When HfTe₄ in P4/mcc is calculated with HSE06, the formation energy is -0.61 eV/atom. We ran r²SCAN on CsIn₅S₈ in C2/m and found that its formation energy is -0.90 eV/atom. We ran r²SCAN on Y₁₁Pd₄Al₉ in Cmmm and found that its formation energy is -0.65 eV/atom. When Zn₃Al₂Te₆ in R3 is calculated with r²SCAN, the formation energy is -0.56 eV/atom. When Ba₂Ga in I4/mmm is calculated with vdW-DF3-opt2, the formation energy is -0.32 eV/atom. We ran r²SCAN on Ta₆Mo in C2/m and found that its formation energy is -0.07 eV/atom. When La₄Zn₂O in I4/mmm is calculated with r²SCAN, the formation energy is -1.04 eV/atom. When BaCaTi2O6 in Amm2 is calculated with r²SCAN, the formation energy is -3.40 eV/atom. When Mg₅ZnO₆ in C2/m is calculated with r²SCAN, the formation energy is -2.73 eV/atom. We ran r²SCAN on Cu2GaAlSe4 in I-4 and found that its formation energy is -0.66 eV/atom. We ran rev-vdW-DF2 on La5S4Br in R-3m and found that its formation energy is -2.10 eV/atom. We ran HSE06 on CdAlSbTe in R3m and found that its formation energy is -0.42 eV/atom. When NaAgAs in Imm2 is calculated with r²SCAN, the formation energy is -0.31 eV/atom. We ran HSE06 on Ag₂ZnSnTeS₃ in Cm and found that its formation energy is -0.42 eV/atom. We ran r²SCAN on HgTl₂In in Cmmm and found that its formation energy is 0.02 eV/atom. When KOsSi in P4/nmm is calculated with optB86b-vdW, the formation energy is 0.01 eV/atom. When KSc2F7 in Cmmm is calculated with r²SCAN, the formation energy is -4.06 eV/atom. We ran PBEsol on Sc₅SiSe₄ in I4/m and found that its formation energy is -1.55 eV/atom. We ran PBEsol on Si2ON2 in Cmc21 and found that its formation energy is -1.73 eV/atom. Experimentally, it has a formation enthalpy of -887.5 kJ/mol (sinoite, 298.15 K). We ran r²SCAN on La₂CuAu₂ in Immm and found that its formation energy is -0.61 eV/atom. We ran r2SCAN+rVV10 on YFe₂Si₂ in I4/mmm and found that its formation energy is -0.59 eV/atom. We ran r2SCAN+rVV10 on Sr₃Zn₂P₄ in C2/m and found that its formation energy is -1.03 eV/atom. When Li2MgTiO4 in I-4m2 is calculated with HSE06, the formation energy is -2.74 eV/atom. When Y₃Ir in Pnma is calculated with r²SCAN, the formation energy is -0.60 eV/atom.